First-principles data

We ran optB86b-vdW on HfTe [P4/nmm, tetragonal] and found that its Fermi-level density of states projected onto Hf d orbitals is 1 per eV per Hf atom.